Sr8Cu3In4N5 [No. 71] was studied in r²SCAN, where its minimum Cu–N interatomic distance equals 1.87 angstrom, its minimum Sr–N interatomic distance equals 2.52 angstrom and its minimum In–In interatomic distance equals 3.09 angstrom.

the BaDy2PdO5 (001) surface [No. 127] (a half-occupied layer of O termination above Dy2O and, on the other side, a half-occupied layer of O termination above BaPd) was studied in r²SCAN, where its γ_avg equals 1.61 J m⁻², its depth of empty surface states below the conduction band minimum equals 1.31 eV and its directionally averaged mean tensile surface stress f equals -0.7 N/m.

the Y3Ru (001) surface [No. 62] (2 Y termination above Y) was studied in r²SCAN, where its WF equals 2.9 eV.

Within PBE0, the (In_Sn–Zn_Sn) defect complex in tetragonal rutile stannic oxide (remark: the host may rearrange around In_Sn–Zn_Sn(0)) is found to have a complex binding energy for In_Sn^0 + Zn_Sn^0 → (In_Sn-Zn_Sn)^0 (> 0 is attractive) of 1.34 eV.